Compound & System & Functional & Remark & Result \\
\hline
t-HfO$_2$ (100) slab in vacuum (P42/nmc, 16 cation layers) & indices based on a 3.6 × 3.6 × 5.2 Å unit cell, bare surfaces & r2SCAN+rVV10 & not checked against measurements & separation of cation layers 7 and 8 (layer 1 outermost, mean of the two faces) 1.682 Å; separation of cation layers 8 and 9 (layer 1 outermost, mean of the two faces) 1.878 Å \\
unsupported 8-cation-layer Hf$_{0.5}$Zr$_{0.5}$O$_2$ (111) slab cleaved from the monoclinic P21/c phase & alternating Hf/Zr layers, coverage of 4 H$_2$O per 49 Å² surface cell on each side & r2SCAN+rVV10 & not checked against measurements; sensitive to the arrangement of H & interlayer separation Δz between cation planes 7 and 8 (plane 1 on the higher-vacuum-level side) 2.832 Å \\
a free-standing (001) film of 8 cation layers cut from polar orthorhombic (Pca21) ZrO2 & polar axis c, with 1 × (F⁻ added on the positive face and O replaced by F on the negative face) per 27 Å² cell & r2SCAN+rVV10 & not checked against measurements & interplanar spacing of cation planes 7 and 8, indexed from the surface the polarization points toward 2.517 Å \\
14-cation-layer α-Ga$_2$O$_3$(01$\bar{1}$2) slab (corundum, R$\bar{3}$c) in vacuum & indices based on a 5.0 × 5.0 × 13.4 Å unit cell, bare surfaces & r2SCAN+rVV10 & not checked against measurements & separation of cation layers 7 and 8 (layer 1 outermost, mean of the two faces) 1.528 Å \\